DFT results

4H-SiC, Si-vacancy-assisted migration of Si-site Te, path: the lowest for long-range travel within one plane, charge +1
functional: DD-r2SCAN
remark: a rival form or path lies close; the supercell may bias an open shell's anisotropy; not checked against measurements
slope of the migration barrier with tensile biaxial strain in the (001) plane: -352 meV/%
slope of the migration barrier with tensile strain under uniaxial stress along [100] (minimum over orientations): -217 meV/%
slope of the migration barrier with tensile strain under uniaxial stress along [100] (maximum over orientations): -18 meV/%